DFT results

At the GGA-PBEsol level, Cd substituting for Al (site 3 of 4) in InAl4Sb5 (Cm) (1 in 12) shows a lattice constant a of 7.657 Å, a lattice constant b of 4.424 Å, a lattice constant c of 18.20 Å, a mean distance from the doped site to its 4 nearest neighbours of 2.769 Å and a change in volume per atom of 0.585 %.
According to AM05, VTaO4 (I-4m2) (remark: doubtful) has a density of states within about 0.4 eV of the Fermi level of 0.485 states/eV per atom and a spin polarisation near the Fermi level of 90.16 %.
According to GGA-PBE, a two-dimensional (2D) nanosheet of Ga1 In1 S1 Se1 (R3m) (1 ML) (remark: doubtful: it includes the strain energy of another functional's geometry) has a formation energy of -0.56 eV per atom.
At the PW91 level, the (101) surface plane of Co1 Ni1 Si4 (P4/mmm) (thickness t = 12.4 Å) shows a work function of 4.95 eV.
At the r2SCAN meta-GGA level, the (010) surface plane of Ge2 Nb1 Ti1 (Cmmm) (thickness t = 9.5 Å) shows a density of states within about 0.2 eV of the Fermi level of 0.618 states/eV per atom.
According to GGA-PBEsol, Fe3Ni2 (Fmmm) has a volume of 10.8 Å³ per atom.
At the MACE-MPA-0 (machine-learned potential) level, ordered Ag3In0.5Ga0.5 (P4/mmm) shows a volume of 18.3 Å³ per atom.
At the GGA-PBEsol level, rock-salt aluminium nitride shows a calculated band gap of 4.45 eV. When AlN (wurtzite, P63mc) is measured, the band gap is 6.2 eV (298 K).
According to r²SCAN+D3(BJ), the (100) surface plane of Ba1 Ge1 Li2 S4 (I-42m) (thickness t = 10.0 Å) (remark: doubtful: it includes the strain energy of another functional's geometry) has a surface energy of 0.63 J/m².
At the HSE06 hybrid DFT level, the (0001) surface plane of beta-trisilicon tetranitride (thickness t = 5.9 Å) shows an electron affinity of 3.50 eV. Experimentally, Si3N4 (amorphous) has an electron affinity of 2.1 eV.
At the PBE+D3(BJ) level, ZrSn2Se6 (C2/m) shows a mean spacing of the layers of 6.004 Å.
According to r2SCAN meta-GGA, Ga substituting for Ge (4-fold site) in LaRhGe3 (I4mm) (1 in 15) has a density of states within about 0.4 eV of the Fermi level of 0.301 states/eV per atom.
At the GGA-PBE level, F6 Hg1 Mn1 Rb2 (Fm-3m) shows a volume of 20.9 Å³ per atom.
At the GGA-PBE level, the (100) surface plane of Si2 Ta1 Ti1 (Immm) (thickness t = 5.3 Å) (remark: doubtful: it includes the strain energy of another functional's geometry) shows a surface energy of 1.98 J/m².
According to rSCAN, the neutral Mg vacancy (V_Mg) (site 1 of 2) in ordered Mg0.8Zn0.2S (C2/m) (30-atom host supercell) has a calculated widest gap near the Fermi level of 2.562 eV and a calculated gap between filled and empty levels of 0.000 eV.
At the r²SCAN+rVV10 level, S-site Br (Br_S) (site 3 of 4) in ordered W0.5Mo0.5S2 (P-3m1) (substituted fraction x = 1/32) shows a substitution energy of 2.00 eV.
According to r2SCAN meta-GGA, ordered Ta0.2Nb0.8N (Amm2) has a lattice constant a of 2.879 Å, a lattice constant b of 2.951 Å and a lattice constant c of 25.55 Å.
At the r2SCAN meta-GGA level, a sheet of ZrNCl (R-3m) (1 layer) shows an electron effective mass of 0.54 electron masses.
According to GGA-PBE, C3 Hf2 N3 Ti4 (C2) has a density of states within about 0.4 eV of the Fermi level of 0.312 states/eV per atom.
According to HSE06@PBE, the (001) surface plane of monoclinic aluminum orthoniobate (thickness t = 12.3 Å) has a calculated smallest direct gap of 5.441 eV.
According to HSE06@PBE, the (11-20) surface plane of Ga2 In1 P3 (P3m1) (thickness t = 3.9 Å) has an electron affinity of 3.42 eV.
According to GGA-PBEsol, O-site F (F_O) in ReO3-type tungstia (substituted fraction x = 1/24) (remark: doubtful) has a net spin moment of the cell of 0.127 μB and a largest spin moment on one atom of 0.033 μB.
According to DFT-LDA, a slab cut parallel to the (11-20) plane of CrB2 (chromium diboride) (~7 Å thick) (remark: doubtful) has a work function of 5.82 eV.
According to r²SCAN+D3(BJ), ZrSn3S8 (P-3m1) has a volume of 23.0 Å³ per atom.